DFT results

crystal  symmetry  case  method  result
Th$_5$CSb$_3$  P6$_3$/mcm, hexagonal  (11-20) slab  r2SCAN meta-GGA  work function φ 3.6 eV
MgRh$_2$  Pnma, orthorhombic  -  r²SCAN+rVV10  shear modulus μ 64 GPa; Young's modulus E 170 GPa
MgZr$_2$Ag  P4mm, tetragonal  -  r2SCAN meta-GGA  magnetic moment per atom 0.0 μ_B/atom
Cu$_2$SiTe$_2$S  Cmc2$_1$, orthorhombic  -  HSE06 hybrid DFT  calculated direct band gap 1.12 eV
CaAl2Si2-type BaCd$_2$As$_2$  -  -  r2SCAN meta-GGA  magnetic moment per atom 0.0 μ_B/atom
hexagonal perovskite Ba$_5$Nb$_4$O$_{15}$  -  gap: own, wavelength: 589, thickness: 500  r²SCAN with independent particles and r²SCANh's gap, at long wavelengths  index of refraction n(λ → ∞) at the independent-particle level 2.14; long-wavelength birefringence in the independent-particle approximation 0.100
Li$_5$Sn$_2$  R-3m, rhombohedral  (10-14) slab  r²SCAN+rVV10  surface energy 0.8 J/m2
Ba$_3$SrRe$_2$O$_9$  P-3m1, trigonal  (01-12) slab  r2SCAN meta-GGA  surface energy 0.7 J/m2